DFT results

r2SCAN predicts that orthorhombic I4 Li3 Na1 [No. 29] has a minimum principal strain per unit electric field along the polar axis of -18.3 pC/N, a maximum thickness-shear mode (TSM) coupling k² of 17.5 %, a largest thin-film transverse piezoelectric coefficient e31,f of 0.35 C/m² and a (e31,f²/ε)_max of 2.3 GPa.

r2SCAN predicts that monoclinic BT2 [No. 5] has a minimum principal strain per unit electric field along the polar axis of -4.5 pC/N, a maximum thickness-shear mode (TSM) coupling k² of 2.3 %, a largest thin-film transverse piezoelectric coefficient e31,f of 0.66 C/m² and a (e31,f²/ε)_max of 1.7 GPa.

r2SCAN predicts that orthorhombic O5 Rb1 Sb1 Si1 [No. 33] has a minimum principal strain per unit electric field along the polar axis of -1.1 pC/N, a maximum thickness-shear mode (TSM) coupling k² of 0.9 %, a largest thin-film transverse piezoelectric coefficient e31,f of 0.22 C/m² and a (e31,f²/ε)_max of 0.6 GPa.

LDA gives 2H-zinc(II) selenide a minimum principal strain per unit electric field along the polar axis of -0.7 pC/N, a maximum thickness-shear mode (TSM) coupling k² of 0.1 %, a largest thin-film transverse piezoelectric coefficient e31,f of 0.10 C/m² and a (e31,f²/ε)_max of 0.1 GPa.

PBEsol predicts that rhombohedral Dy1 Na1 O6 Ti2 [No. 146] has a minimum principal strain per unit electric field along the polar axis of -0.4 pC/N, a maximum thickness-shear mode (TSM) coupling k² of 43.1 %, a largest thin-film transverse piezoelectric coefficient e31,f of 4.00 C/m² and a (e31,f²/ε)_max of 25.0 GPa.

r2SCAN+rVV10 gives Na3PS4 [Pmn21] a minimum principal strain per unit electric field along the polar axis of -28.3 pC/N, a largest shear component of the piezoelectric tensor d_ij of 60.9 pC/N and a maximum thickness-shear mode (TSM) coupling k² of 28.0 %.

PBEsol predicts that hexagonal Au1 Er3 Ge1 S7 [No. 173] has a minimum principal strain per unit electric field along the polar axis of -9.1 pC/N, a maximum thickness-shear mode (TSM) coupling k² of 10.2 %, a largest thin-film transverse piezoelectric coefficient e31,f of 1.12 C/m² and a (e31,f²/ε)_max of 6.8 GPa.

PBEsol predicts that orthorhombic O7 Sm3 Ta1 [No. 40] has a minimum principal strain per unit electric field along the polar axis of -8.4 pC/N, a maximum thickness-shear mode (TSM) coupling k² of 19.1 %, a largest thin-film transverse piezoelectric coefficient e31,f of 2.34 C/m² and a (e31,f²/ε)_max of 16.3 GPa.

LDA predicts that orthorhombic Ga1 In1 N2 [No. 33] has a minimum principal strain per unit electric field along the polar axis of -2.9 pC/N, a maximum thickness-shear mode (TSM) coupling k² of 4.7 %, a largest thin-film transverse piezoelectric coefficient e31,f of 0.97 C/m² and a (e31,f²/ε)_max of 8.0 GPa.

r2SCAN predicts that rhombohedral Br3 Ge1 Li1 [No. 161] has a minimum principal strain per unit electric field along the polar axis of 10.5 pC/N, a maximum thickness-shear mode (TSM) coupling k² of 20.1 %, a largest thin-film transverse piezoelectric coefficient e31,f of 0.28 C/m² and a (e31,f²/ε)_max of 1.0 GPa.

r2SCAN gives Al2O3 [Pna21] a minimum principal strain per unit electric field along the polar axis of -2.0 pC/N, a maximum thickness-shear mode (TSM) coupling k² of 1.9 %, a largest thin-film transverse piezoelectric coefficient e31,f of 0.68 C/m² and a (e31,f²/ε)_max of 4.5 GPa.

r2SCAN gives trigonal B1 K1 O4 Ti1 [No. 143] a minimum principal strain per unit electric field along the polar axis of -7.0 pC/N, a maximum thickness-shear mode (TSM) coupling k² of 25.7 %, a largest thin-film transverse piezoelectric coefficient e31,f of 1.05 C/m² and a (e31,f²/ε)_max of 10.8 GPa.

PBEsol gives NaSCN [Pca21] a minimum principal strain per unit electric field along the polar axis of -2.8 pC/N, a maximum thickness-shear mode (TSM) coupling k² of 2.6 %, a largest thin-film transverse piezoelectric coefficient e31,f of 0.14 C/m² and a (e31,f²/ε)_max of 0.4 GPa.

r2SCAN gives hexagonal dipotassium tetratungstate [No. 168] a minimum principal strain per unit electric field along the polar axis of -18.0 pC/N, a maximum thickness-shear mode (TSM) coupling k² of 20.7 %, a largest thin-film transverse piezoelectric coefficient e31,f of 2.66 C/m² and a (e31,f²/ε)_max of 21.0 GPa.